Q: What does r2SCAN on HSE06 geometries give for a defect pair of manganese at the gallium position and a gallium vacancy in α-gallium nitride (charge -3, spin 2, about Cs symmetry, nucleus: Ga with 4 N at 1.92 to 1.96 Å, 3.19 Å from the atom with the most spin, mean of 2 alike) (remark: may be spin-contaminated; the isotropic part lacks core polarization; in a test radical the isotropic part was over 25% off the all-electron value)?
A: The A_iso(⁶⁹Ga) is 10.7 MHz and the anisotropic part (A∥ − a_iso)/2 of the ⁶⁹Ga hyperfine interaction is 0.66 MHz.